1. (2×2) reconstruction of clean GaAs(111)A, neutral Sn atom on Ga's site, surface cell area 1.66 nm²: HSE06-D3(BJ)//r2SCAN+rVV10 (remark: r2SCAN+rVV10 missed its lab check) segregation energy E(top atomic layer) − E(atomic layer 5) -0.46 eV, third-atomic-layer segregation energy referenced to the fifth atomic layer (negative if exothermic) -0.21 eV